DFT results

We ran r2SCAN on Mg2Zr3Au3 in P63/mcm and found that its calculated band gap in the presence of spin-orbit coupling is 0.00 eV.